SrPt6As2 (Pa-3, no. 205) by r2SCAN meta-GGA => shear modulus 42 GPa, Young's modulus 117 GPa
Ho3AsS2 (Immm, no. 71) by r2SCAN meta-GGA => shear modulus 59 GPa, Young's modulus 147 GPa
TaPd2 (Immm, no. 71) by r2SCAN meta-GGA => shear modulus 78 GPa, Young's modulus 209 GPa
Mg2Ge3O8 (P4332) by r²SCAN+rVV10 => shear modulus 62 GPa, Young's modulus 164 GPa